The (010) surface of BaSrCuO3 in Imm2 (6.0 Å film) was studied in LDA, where its density of states within about 0.2 eV of the Fermi energy equals 0.363 states/eV per atom. Within PBEsol, a two-dimensional structure of Tl2ClI in Amm2, no. 38 (2L) (remark: doubtful) is found to have an E_vac − E_CBM of 3.27 eV. CsCl-type MgAg was studied in PBEsol+D3, where its density of states within about 0.2 eV of the Fermi energy equals 0.279 states/eV per atom and its average electron speed at the Fermi level equals 12.71 10⁵ m/s. A two-dimensional structure of Hf2ZrS3Se3 was studied in PBEsol, where its IP equals 5.82 eV.